{"compound": "In₃PAs₂", "space_group": "P3m1, trigonal", "system": "+2% [0001] uniaxial strain", "method": "DFT (LDA)", "softest optical mode frequency at q = 0 (negative if unstable) [1/cm]": 41.61}
{"compound": "Pb₃Ge₅", "space_group": "Cm, monoclinic", "method": "DFT-PBE", "average Pb-site bond length (4 nearest neighbors) [angstrom]": 2.806}